Computed values

Formula; Symmetry; Method; Remark; Mixing enthalpy with respect to Imm2 Mg2Pb3Se3Te2 and Imm2 Mg2Pb3Se3S2 [meV atom⁻¹]
Mg2Pb3Se3TeS; Imm2; LDA; doubtful: it includes the strain energy of another functional's geometry; 9.713